| Formula | System | Method | Remark | Result |
|---|---|---|---|---|
| amorphous In-Zn oxide (In:Zn = 2:1) | O atom (bonded to 3 In and 1 Zn; 3.92 Å from the defect) at interstitial H (charge -1; as a hydroxyl; nearest metals In at 2.4 Å, In at 2.7 Å, In at 2.7 Å, In at 3.3 Å and In at 3.4 Å) | DFT (r2SCAN) | such values missed their lab check; a learned potential made the glass; it may ionize in a larger cell; metals trap two of the electrons, and in HSE06 such forms are almost never as stable as charge +1 | ¹⁷O quadrupole coupling constant (C_Q) -0.93 MHz; η (EFG) 0.23 |
| a-InGaZnO (In:Ga:Zn = 1:1:2) | O atom (bonded to 1 In, 1 Ga and 2 Zn; 3.05 Å from the defect) at an O vacancy holding one H (charge -1; as H on metal; the missing O was bonded to 1 In, 1 Ga and 2 Zn; nearest metals In at 2.0 Å, Zn at 2.0 Å, Zn at 2.1 Å, Ga at 2.2 Å and Zn at 3.4 Å) | LAK on r2SCAN geometries | such values missed their lab check; a learned potential made the glass; metals trap two of the electrons, and in HSE06 such forms are almost never as stable as charge +1 | ¹⁷O quadrupole coupling constant (C_Q) -1.35 MHz |
| a-InGaZnO (In:Ga:Zn = 1:4:1) | O atom (bonded to 1 Ga and 2 Zn; to 2 Ga and 2 Zn without the defect; 2.89 Å from the defect) at interstitial H (charge -1; as a hydroxyl; nearest metals Ga at 2.2 Å, Ga at 2.7 Å, Ga at 2.7 Å, Ga at 2.8 Å and In at 3.0 Å) | HSE06 on r2SCAN geometries | such values missed their lab check; a learned potential made the glass; metals trap two of the electrons, and in HSE06 such forms are almost never as stable as charge +1; includes a lasting rearrangement of the glass | ¹⁷O quadrupole coupling constant (C_Q) 4.92 MHz |
| a-InGaZnO (In:Ga:Zn = 3:2:1) | O atom (bonded to 2 In, 1 Ga and 1 Zn at 1.99 to 2.24 Å), defect-free, melt-quenched sample 4 | r2SCAN with semicore states | such values missed their lab check; a learned potential made the glass | ¹⁷O quadrupole coupling constant (C_Q) 2.24 MHz |
| a-In-Ga-O (cation ratio In:Ga = 2:1) | O atom (bonded to 2 In and 2 Ga; 3.76 Å from the defect) at an O vacancy (charge +2; the missing O was bonded to 2 In and 1 Ga; nearest metals Ga at 2.0 Å, In at 2.2 Å, In at 2.6 Å, In at 3.0 Å and Ga at 3.4 Å) | HSE06 on r2SCAN geometries | such values missed their lab check; a learned potential made the glass | ¹⁷O quadrupole coupling constant (C_Q) 4.00 MHz |
| a-In-Ga-O (cation ratio In:Ga = 1:5) | O atom (bonded to 1 In and 2 Ga; 2.88 Å from the defect) at an O vacancy (charge 0; the missing O was bonded to 1 In and 2 Ga; nearest metals Ga at 1.4 Å, In at 1.7 Å, Ga at 2.6 Å, Ga at 3.5 Å and Ga at 3.5 Å) | HSE06 on r2SCAN geometries | such values missed their lab check; a learned potential made the glass; includes a lasting rearrangement of the glass | ¹⁷O quadrupole coupling constant (C_Q) 5.46 MHz |
| a-Ga-Zn-O (cation ratio Ga:Zn = 1:1) | O atom (bonded to 4 Zn; 3.25 Å from the defect) at interstitial H (charge -1; as a hydroxyl; nearest metals Zn at 2.3 Å, Zn at 2.4 Å, Ga at 2.6 Å, Zn at 2.9 Å and Ga at 2.9 Å) | HSE06 on r2SCAN geometries | such values missed their lab check; a learned potential made the glass; metals trap two of the electrons; includes a lasting rearrangement of the glass | ¹⁷O quadrupole coupling constant (C_Q) -2.99 MHz |
| a-In-Zn-O (cation ratio In:Zn = 1:5) | O atom (bonded to 4 Zn; 2.74 Å from the defect) at two interstitial H from a split H2 (charge 0; as one H on metal and a hydroxyl; the metals nearest to either H are Zn at 1.7 Å, Zn at 1.7 Å, Zn at 2.3 Å, Zn at 2.4 Å and Zn at 2.6 Å) | HSE06 on r2SCAN geometries | such values missed their lab check; a learned potential made the glass | ¹⁷O quadrupole coupling constant (C_Q) 2.14 MHz |
| amorphous In-Ga-Zn oxide (In:Ga:Zn = 2:1:2) | O atom (bonded to 1 In and 3 Zn; 3.64 Å from the defect) at an O vacancy holding one H (charge +1; as H on metal; the missing O was bonded to 2 Ga and 1 Zn; nearest metals Ga at 1.7 Å, Zn at 2.1 Å, Ga at 2.8 Å, Zn at 2.9 Å and In at 3.4 Å) | HSE06 on r2SCAN geometries | such values missed their lab check; a learned potential made the glass; includes a lasting rearrangement of the glass | ¹⁷O quadrupole coupling constant (C_Q) 2.58 MHz |
| a-In-Ga-O (cation ratio In:Ga = 1:2) | O atom (bonded to 2 In and 1 Ga; 3.06 Å from the defect) at an O vacancy holding one H (charge +1; as H on metal; the missing O was bonded to 3 In and 1 Ga; nearest metals Ga at 1.9 Å, In at 2.1 Å, In at 2.3 Å, In at 2.7 Å and In at 3.6 Å) | LAK on r2SCAN geometries | such values missed their lab check; a learned potential made the glass | ¹⁷O quadrupole coupling constant (C_Q) 5.44 MHz |
| amorphous Ga-Zn oxide (Ga:Zn = 5:1) | O atom (bonded to 2 Ga and 1 Zn; 2.01 Å from the defect) at interstitial H (charge -1; as a hydroxyl; nearest metals Ga at 2.5 Å, Ga at 2.8 Å, Ga at 2.8 Å, Ga at 2.8 Å and Zn at 3.2 Å) | LAK on r2SCAN geometries | such values missed their lab check; a learned potential made the glass; metals trap two of the electrons | ¹⁷O quadrupole coupling constant (C_Q) 3.02 MHz |
| a-Ga-Zn-O (cation ratio Ga:Zn = 1:5) | O atom (bonded to 1 Ga and 3 Zn; 3.32 Å from the defect) at an O vacancy (charge 0; the missing O was bonded to 4 Zn; nearest metals Zn at 1.6 Å, Zn at 1.7 Å, Zn at 1.7 Å, Zn at 2.0 Å and Zn at 3.1 Å) | DFT (r2SCAN) | such values missed their lab check; a learned potential made the glass | ¹⁷O quadrupole coupling constant (C_Q) 3.23 MHz; η (EFG) 0.77 |
| amorphous Ga-Zn oxide (Ga:Zn = 1:2) | O atom (bonded to 2 Ga and 1 Zn; 2.89 Å from the defect) at interstitial H (charge -1; as a hydroxyl; nearest metals Ga at 2.4 Å, Zn at 2.5 Å, Zn at 2.5 Å, Zn at 2.7 Å and Zn at 2.7 Å) | DFT (r2SCAN) | such values missed their lab check; a learned potential made the glass; metals trap two of the electrons, and in HSE06 such forms are almost never as stable as charge +1; includes a lasting rearrangement of the glass | ¹⁷O quadrupole coupling constant (C_Q) 2.54 MHz; η (EFG) 0.55 |
| a-InGaZnO (In:Ga:Zn = 3:1:1) | O atom (bonded to 2 In and 2 Ga; to 1 In and 2 Ga without the defect; 3.38 Å from the defect) at interstitial H (charge -1; as a hydroxyl; nearest metals Zn at 2.5 Å, In at 2.6 Å, In at 2.6 Å, Ga at 2.6 Å and In at 2.9 Å) | LAK on r2SCAN geometries | such values missed their lab check; a learned potential made the glass; metals trap two of the electrons, and in HSE06 such forms are almost never as stable as charge +1; includes a lasting rearrangement of the glass; the sign means little, as η is near 1 | ¹⁷O quadrupole coupling constant (C_Q) 3.82 MHz |
| a-InGaZnO (In:Ga:Zn = 1:2:1) | O atom (bonded to 1 In, 1 Ga and 1 Zn at 1.83 to 2.14 Å), defect-free, melt-quenched sample 5 | LAK on r2SCAN geometries | such values missed their lab check; a learned potential made the glass | ¹⁷O quadrupole coupling constant (C_Q) 2.65 MHz |
| amorphous In-Ga-Zn oxide (In:Ga:Zn = 5:1:3) | O atom (bonded to 2 In and 1 Ga; 3.79 Å from the defect) at an O vacancy with one H 3.7 Å away (charge +1; as H on metal; the missing O was bonded to 3 In and 1 Zn; the metals nearest to the vacant site are Zn at 1.6 Å, In at 2.1 Å, In at 2.6 Å, Zn at 3.0 Å and In at 3.0 Å) | DFT (r2SCAN) | such values missed their lab check; a learned potential made the glass | ¹⁷O quadrupole coupling constant (C_Q) 3.66 MHz; η (EFG) 0.66 |
| a-InGaZnO (In:Ga:Zn = 2:3:1) | O atom (bonded to 1 In and 2 Ga; 3.22 Å from the defect) at an O vacancy (charge 0; the missing O was bonded to 2 Ga and 1 Zn; nearest metals Ga at 0.9 Å, Ga at 2.0 Å, Zn at 2.2 Å, Zn at 2.9 Å and Ga at 3.2 Å) | LAK on r2SCAN geometries | such values missed their lab check; a learned potential made the glass; includes a lasting rearrangement of the glass | ¹⁷O quadrupole coupling constant (C_Q) 4.80 MHz |
| amorphous In-Zn oxide (In:Zn = 5:1) | O atom (bonded to 3 In and 1 Zn; 3.62 Å from the defect) at interstitial H (charge -1; as a hydroxyl; nearest metals Zn at 2.5 Å, Zn at 2.6 Å, In at 2.7 Å, In at 2.7 Å and In at 2.8 Å) | DFT (r2SCAN) | such values missed their lab check; a learned potential made the glass; it may ionize in a larger cell; metals trap two of the electrons, and in HSE06 such forms are almost never as stable as charge +1; the sign means little, as η is near 1 | ¹⁷O quadrupole coupling constant (C_Q) -2.62 MHz; η (EFG) 0.96 |
| a-In-Ga-O (cation ratio In:Ga = 3:1) | O atom (bonded to 3 In and 1 Ga; 3.99 Å from the defect) at an O vacancy (charge +2; the missing O was bonded to 3 In and 1 Ga; nearest metals In at 2.0 Å, In at 2.0 Å, Ga at 2.2 Å, In at 2.6 Å and Ga at 3.7 Å) | HSE06 on r2SCAN geometries | such values missed their lab check; a learned potential made the glass | ¹⁷O quadrupole coupling constant (C_Q) -2.58 MHz |
| a-InGaZnO (In:Ga:Zn = 10:1:1) | O atom (bonded to 3 In and 1 Ga; 2.52 Å from the defect) at an O vacancy holding two H (charge 0; as two H on metals; the missing O was bonded to 2 In and 1 Ga; nearest metals In at 1.8 Å, In at 2.1 Å, Ga at 2.9 Å, In at 3.2 Å and In at 3.5 Å) | HSE06 on r2SCAN geometries | such values missed their lab check; a learned potential made the glass | ¹⁷O quadrupole coupling constant (C_Q) -3.26 MHz |
| a-InGaZnO (In:Ga:Zn = 2:1:3) | O atom (bonded to 2 In and 1 Ga at 1.86 to 2.18 Å), defect-free, melt-quenched sample 7 | r2SCAN with semicore states | such values missed their lab check; a learned potential made the glass | ¹⁷O quadrupole coupling constant (C_Q) 4.03 MHz |
| glassy In2O3 | O atom (bonded to 3 In; 3.42 Å from the defect) at interstitial H (charge +1; as a hydroxyl; nearest metals In at 2.6 Å, In at 2.7 Å, In at 2.8 Å, In at 2.9 Å and In at 2.9 Å) | HSE06 on r2SCAN geometries | such values missed their lab check; a learned potential made the glass | ¹⁷O quadrupole coupling constant (C_Q) 6.52 MHz |
| a-InGaZnO (In:Ga:Zn = 2:1:1) | O atom (bonded to 3 In and 1 Ga; 3.90 Å from the defect) at interstitial H (charge -1; as a hydroxyl; nearest metals Ga at 2.4 Å, In at 2.5 Å, Ga at 2.7 Å, Zn at 2.7 Å and In at 2.7 Å) | LAK on r2SCAN geometries | such values missed their lab check; a learned potential made the glass; metals trap two of the electrons, and in HSE06 such forms are almost never as stable as charge +1; includes a lasting rearrangement of the glass | ¹⁷O quadrupole coupling constant (C_Q) 1.42 MHz |
| amorphous In-Zn oxide (In:Zn = 1:2) | O atom (of a hydroxyl; neighbours Zn at 2.03 Å (which has 5 O), Zn at 2.05 Å (4 O), In at 2.26 Å (6 O); H at 0.969 Å; 0.97 Å from the defect) at interstitial H (charge +1; as a hydroxyl; nearest metals Zn at 2.4 Å, Zn at 2.4 Å, Zn at 2.5 Å, Zn at 2.6 Å and In at 2.8 Å) | HSE06 on r2SCAN geometries | such values missed their lab check; a learned potential made the glass | ¹⁷O quadrupole coupling constant (C_Q) -6.45 MHz; η (EFG) 0.33 |